crystal  space group  case  functional  remark  result  experiment
Ba2CaTeO6  Fm-3m  -  DFT-r2SCAN  -  density 6.03 g/cm^3; energy above the convex hull of competing phases -94 meV atom⁻¹; cohesive energy 5.18 eV atom⁻¹  density = 6.04 g/cm³ (perovskite-type, X-ray density)
SrGe(PO4)2  C2/m  -  DFT-r2SCAN  -  net magnetic moment μ 0.0 Bohr magnetons per atom  -
Ba₆Ti₇Ta₉O₄₂ (barium titanium tantalum oxide)  P3  wavelength: 633, thickness: 10  r²SCAN, for the best-conducting or the mean polarisation  -  lowest plasmon excitation energy (polarization-averaged or polarized along the best-conducting direction) 0.61 eV  -
PtSi₃P₂  P1  (111̄) face  DFT-r2SCAN  may be polar  γ_surf 1.4 J m⁻²  -
MgCdGe₂P₄  I4̄  -  DFT-r2SCAN  -  density 3.79 g/cm^3; energy above the convex hull of competing phases 0 meV atom⁻¹; cohesive energy 3.30 eV atom⁻¹  -
chalcopyrite BeGeAs₂  -  -  DFT-HSE06  -  HSE06 minimum same-k energy spacing from the lowest conduction band to the next near the conduction band minimum (up to 5 eV) 0.00 eV  -
Zn2SiS4  I-42m  -  DFT-r2SCAN  -  density 3.29 g/cm^3; energy above the convex hull of competing phases 5 meV atom⁻¹; cohesive energy 3.66 eV atom⁻¹  -
Nb3Mo3AlSn  Pmm2  -  r²SCAN+rVV10  -  shear modulus G 99 GPa; modulus of elasticity 256 GPa  -
KBaPO4  Pnma  -  DFT-r2SCAN  -  maximum directional lattice thermal conductivity at room temperature from the Boltzmann transport equation with r2SCAN 1.24 W/mK  -
Hg₂SnSiP₄  I4̄  -  Boltzmann equation in the hybrid HSE06  -  off-diagonal share of the lattice thermal conductivity at room temperature in an HSE06 BTE calculation 1.91 %; HSE06 anisotropy ratio (max/min) of the lattice thermal conductivity at room temperature 1.08; κL along the lowest-κL direction (HSE06, 300 K) 2.52 W/mK; mode-averaged phonon linewidth normalized by frequency at room temperature with the HSE06 hybrid functional 1.1 %; direction-averaged lattice thermal conductivity κ_lat at room temperature from the HSE06 phonon BTE 2.66 W/mK  -
Ga₂CS  I4̄2d  temperature: 300  Boltzmann equation in PET-MAD, on a structure that the potential relaxed and DFT didn't  -  wave-like tunneling fraction of κL at room temperature from the Boltzmann transport equation with a machine learning potential 0.79 %; proportion of heat-carrying phonon scattering due to 4-phonon interactions at room temperature (Peierls-Boltzmann equation, machine-learning force field) 4.7 %; phonon mean free path at 50% cumulative lattice thermal conductivity at room temperature (BTE, machine-learning potential) 180.8 nm; 300 K lattice thermal conductivity (LTC) along a from the Peierls–Boltzmann equation using a machine-learned potential 19.70 W/mK; κph,b (300 K, MLIP + BTE) 19.70 W/mK; κL along c at room temperature (MLIP-BTE) 25.85 W/mK  -
Ti3N2  R-3c  -  phonons alone in r²SCAN, at 300 K  -  r2SCAN electron mean free path at room temperature, including any spin-orbit correction 4.9 nm; ρph(300 K) 44.70 μΩ-cm  -
NaScGe₂O₆ pyroxene  -  temperature: 300  DFT-PBEsol  -  lattice thermal conductivity κl parallel to c at room temperature from Boltzmann transport calculations with the PBEsol functional 3.13 W/mK  -
Cs₆MgS₄ (cesium magnesium sulfide)  P6₃mc  -  r²SCAN+rVV10  -  density 3.87 g/cm^3; energy above the convex hull of competing phases -9 meV atom⁻¹; cohesive energy 3.12 eV atom⁻¹  -
Y₂W₂O₉ (yttrium tungsten oxide)  P2₁/c  (010) face  DFT-r2SCAN  -  γ_surf 0.9 J m⁻²  -
Sc5OsZn4  P4/mmm  -  DFT-r2SCAN  -  V/N 18 A^3/atom  -